Computed values

the reaction CH3OH* → CH3* + OH* on Mo(110) precovered with 1.1 PhMe per nm² (1.75 nm² cell) was studied in optB88-vdW//rev-vdW-DF2 (remark: the same calculation in rev-vdW-DF2 missed its lab check on clean surfaces' barriers; any barrier to entering the layer is left out), where its energy of the transition state relative to the gas-phase reactant equals 0.10 eV.
the elementary step CH3OH* → CH2OH* + H* on CH2CHCHCH2-covered Ru(0001) with 2.0 preadsorbed CH2CHCHCH2 per nm² (1.02 nm² cell) was studied in rev-vdW-DF2 (remark: this method missed its lab check on clean surfaces' barriers; any barrier to entering the layer is left out), where its energy of the transition state relative to the gas-phase reactant equals 0.14 eV.
Within RPBE//rev-vdW-DF2, the reaction H2O* → OH* + H* on Ir(211) precovered with 1.6 (Cp) per nm² (1.82 nm² cell) (remark: any barrier to entering the layer is left out) is found to have an energy of the transition state relative to the gas-phase reactant of 0.40 eV.
Within RPBE//rev-vdW-DF2, the reaction Rh(cod)(Cp)* → Rh(cyclo[CCH2CH2CHCHCH2CH2CH])(Cp)* + H* on Rh(211) precovered with 1.1 (Cp) per nm² (1.78 nm² cell, cod: 1,5-cyclooctadiene) is found to have an energy of the transition state relative to the gas-phase reactant of 2.34 eV and an energy of the transition state less that on the clean surface, both relative to the gas of 1.79 eV.